* NiO (space group I4/m): r2SCAN+rVV10 electronic DOS in a window of about ±0.2 eV centered on the Fermi energy 0.495 states/eV per atom
* TiZrCN (space group #160), -2.4% axial strain in the [1-100] direction: AM05 electronic DOS in a window of about ±0.2 eV centered on the Fermi energy 0.307 states/eV per atom, average electron speed at the Fermi level 6.525 10⁵ m/s
* CdPt5Pd2 (space group #139): r2SCAN+D3(BJ) electronic DOS in a window of about ±0.2 eV centered on the Fermi energy 1.087 states/eV per atom
* RuRhCo6 (space group #25), +2% biaxial (001) strain at constant perpendicular cell length: DFT (PBEsol) electronic DOS in a window of about ±0.2 eV centered on the Fermi energy 1.192 states/eV per atom, spin polarisation in the vicinity of the Fermi level -14.34 %, largest on-site spin moment 1.681 μB, direction-averaged in-plane stress σip (positive for tension) 10.24 GPa
* Cr2WCo5 (space group #65): DFT (PBEsol) electronic DOS in a window of about ±0.2 eV centered on the Fermi energy 1.228 states/eV per atom, spin polarisation in the vicinity of the Fermi level 1.75 %, shear modulus (VRH average) 140.0 GPa, polycrystalline Young's modulus (Hill) 361.6 GPa, Hill-averaged Poisson ratio 0.291, longitudinal sound speed in the polycrystalline material 6.553 km/s
* Mn2CoS2O4 (space group #8), +0.8% axial strain in the [010] direction: HSE06 hybrid DFT electronic DOS in a window of about ±0.2 eV centered on the Fermi energy 0.091 states/eV per atom, largest on-site spin moment 2.934 μB
* Ca2HfNb3Ir4 (space group #21), P = 6 GPa: LAK electronic DOS in a window of about ±0.2 eV centered on the Fermi energy 0.333 states/eV per atom
* NbZrSTe3 (space group #156): r2SCAN+rVV10 electronic DOS in a window of about ±0.2 eV centered on the Fermi energy 0.694 states/eV per atom, shear modulus (VRH average) 21.51 GPa, polycrystalline Young's modulus (Hill) 52.76 GPa, elastic modulus C11 88.34 GPa, elastic modulus C12 20.57 GPa, elastic modulus C13 13.82 GPa
* CaFeNiSi2 (space group #119), -1% biaxial strain parallel to (001): WC (remark: doubtful: the average over energy may be far from the value at the Fermi level itself, and can even change the other way) electronic DOS in a window of about ±0.2 eV centered on the Fermi energy 0.465 states/eV per atom
* TiPt2SSe5 (space group #156), +3% biaxial (0001) strain at constant perpendicular cell length: GFN1-xTB (tight binding) (remark: doubtful: it relaxed to a cell whose proportions differ from the given one's by over 8%) electronic DOS in a window of about ±0.2 eV centered on the Fermi energy 1.249 states/eV per atom, elastic strain energy 15.19 meV/atom, direction-averaged in-plane stress σip (positive for tension) 4.159 GPa
* Ti5Fe4Ni (space group P4/mmm): LDA+SOC electronic DOS in a window of about ±0.2 eV centered on the Fermi energy 0.789 states/eV per atom
* full-Heusler VFe2Al: DFT (PBEsol) electronic DOS in a window of about ±0.2 eV centered on the Fermi energy 0.105 states/eV per atom
* BaAuAg (space group #12), -2.25% strain along [100], no Poisson relaxation: DFT (PBEsol) (remark: doubtful: the cells may differ in a second way, such as a distortion that only some of them made, so their differences needn't come from the stated change) electronic DOS in a window of about ±0.2 eV centered on the Fermi energy 0.354 states/eV per atom, elastic strain energy 1.247 meV/atom, stress along the uniaxial loading direction (positive for tension) 0.024 GPa
* CaSiSe3 (space group #221): WC electronic DOS in a window of about ±0.2 eV centered on the Fermi energy 0.428 states/eV per atom
* CaCoNiGe2 (space group I-4m2), -3% biaxial strain in the (001) plane, other dimensions held: HSE06 hybrid DFT electronic DOS in a window of about ±0.2 eV centered on the Fermi energy 0.347 states/eV per atom, spin polarisation in the vicinity of the Fermi level 15.94 %, largest on-site spin moment 1.463 μB
* CuO (space group R3m), +2.4% biaxial strain in the (0001) plane: DFT (PBEsol) electronic DOS in a window of about ±0.2 eV centered on the Fermi energy 1.269 states/eV per atom, elastic strain energy 5.506 meV/atom, direction-averaged in-plane stress σip (positive for tension) 3.432 GPa
* CrAu3 (space group #221), +1% biaxial strain parallel to (001): TM electronic DOS in a window of about ±0.2 eV centered on the Fermi energy 0.453 states/eV per atom, average electron speed at the Fermi level 5.148 10⁵ m/s, spin polarisation in the vicinity of the Fermi level 2.93 %, largest on-site spin moment 3.790 μB
* SrCuO2 (space group Cmcm), -1.2% uniaxial strain along [001]: r2SCAN meta-GGA electronic DOS in a window of about ±0.2 eV centered on the Fermi energy 0.169 states/eV per atom, elastic strain energy 1.432 meV/atom, stress along the uniaxial loading direction (positive for tension) -2.400 GPa
* MgYAu2 (space group #194): HSE06 hybrid DFT electronic DOS in a window of about ±0.2 eV centered on the Fermi energy 0.538 states/eV per atom, shear modulus (VRH average) 32.75 GPa, polycrystalline Young's modulus (Hill) 87.57 GPa, elastic modulus C11 132.2 GPa, elastic modulus C12 74.53 GPa, elastic modulus C13 59.39 GPa
* Fe2Co3Pd4 (space group C2/m): r2SCAN meta-GGA electronic DOS in a window of about ±0.2 eV centered on the Fermi energy 0.528 states/eV per atom, spin polarisation in the vicinity of the Fermi level -60.72 %, largest on-site spin moment 3.307 μB
* BaPtNiAl5 (space group #44): r2SCAN meta-GGA electronic DOS in a window of about ±0.2 eV centered on the Fermi energy 0.298 states/eV per atom
* ordered ScSbSe1.5Te1.5 (space group #44): AM05 (remark: doubtful) electronic DOS in a window of about ±0.2 eV centered on the Fermi energy 0.500 states/eV per atom
* YSc2Pb4 (space group #71): OFR2 electronic DOS in a window of about ±0.2 eV centered on the Fermi energy 0.539 states/eV per atom
* Sn2S3Te (space group P3m1): SCAN electronic DOS in a window of about ±0.2 eV centered on the Fermi energy 0.239 states/eV per atom